Computed values

bare monoclinic HfO2(-111), surface Hf atom (bonded to 6 O, and to Cl of the adsorbate; 1.3 Å below the adsorbate-free surface's top heavy atom; one of 3 alike) beside reacted SOCl2 (split into ClOS (on Hf and O) and Cl (on Hf)), coverage 0.76 per nm²; HSE06 ΔSCF on r2SCAN+rVV10 geometries (remark: its lab check passed, but had no case like this; its calibration, in a metal, may not carry over; other products may be lower; less sure for a transition metal in a compound); Hf 4f7/2 binding energy (referenced to the vacuum level of the adsorbate-free surface, calibrated to one measured line) 21.65 eV